First-principles data

formula; space group; theory; 5p-projected electron count per Ba site in the occupied bands; occupied Ba 5p band centre relative to the VBM [eV]; 4d-projected electron count per Nb site in the occupied bands; occupied Nb 4d band centre relative to the VBM [eV]; 3d-projected electron count per V site in the occupied bands; occupied V 3d band centre relative to the VBM [eV]
BaNbVO6; P3, #143; r²SCAN; 5.9; -9.91; 2.5; -3.16; 2.9; -3.28